Compound & Space group & System & experiment & Method & Remark & Result \\
\hline
Co$_{4}$IrNb & F$\bar{4}$3m & - & - & DFT-HSE06 & - & ΔE$_{f}$ -0.24 eV atom⁻¹ \\
MoSn$_{2}$ & I4/mcm & - & - & DFT-r2SCAN & - & DOS within ~0.2 eV of E$_{F}$ 0.423 states/eV per atom; ħω_p (directional average) 3.096 eV; Drude ħω_p (ab-plane component) 3.256 eV; (ρλ)_avg over directions 26.59 10⁻¹⁶ Ω m²; ρ$_{0λ}$ within the basal plane 25.31 10⁻¹⁶ Ω m² \\
CuF$_{6}$LiSr & P312 & - & - & DFT-r2SCAN & - & largest single-site spin moment (m$_{max}$) 1.238 μB \\
CuAu-ordered copper gallium disulfide & - & - & - & DFT-r2SCAN & - & ΔE$_{f}$ -0.72 eV atom⁻¹ \\
Se$_{2}$Sn$_{3}$Te$_{4}$ & P$\bar{3}$m1 & - & - & HSE06+D3(BJ) & - & calculated E$_{g}$ 0.00 eV \\
Ba2Tl2O5 & Ima2 & -2.4% biaxial strain in the (001) plane & - & DFT-r2SCAN & - & longest Ba–X distance (X = first-shell neighbor) 2.966 Å; ε$_{⊥}$ (normal to the (001) plane) 2.609 % \\
SiGeO4 & Cc & -0.8% biaxial strain in the (001) plane & - & DFT-PBEsol & without LO-TO splitting & highest-frequency Γ mode without LO–TO splitting 1083 cm-1 \\
Ag$_{3}$NaSe$_{4}$Zr & P$\bar{4}$3m & - & - & DFT-r2SCAN & - & lattice parameter a 6.315 Å; crystal density 4.971 g/cm³; mean nearest-neighbour (NN) spacing 2.639 Å \\
Pd (palladium) & Fm$\bar{3}$m & +1.5% biaxial strain in the (111) plane & unstrained Pd (Fm-3m): band gap = 0 eV (a metal, no gap) & rMS-RPBEl & - & calculated E$_{g}$ 0.00 eV \\
SnGeSb2Te5 & R3m & - & - & rVV10 & without LO-TO splitting & highest-frequency Γ mode without LO–TO splitting 163 cm-1 \\
RbWF$_{6}$ (rubidium hexafluorotungstate(V)) & R$\bar{3}$ & - & - & PET-OMat-S (machine-learned potential) & - & C$_{44}$ 4.32 GPa; Hill-averaged Poisson ratio 0.313; polycrystalline longitudinal sound velocity 2.311 km/s; isotropic aggregate V$_{S}$ 1.206 km/s; elastic-constant Debye temperature T$_{D}$ 153.6 K \\
LiSrZnF6 & P312 & +1.5% biaxial strain in the (0001) plane & - & DFT-HSE06 & - & minimum optical phonon frequency ω$_{min}$ at the Γ point (imaginary modes negative) -376.9 cm-1 \\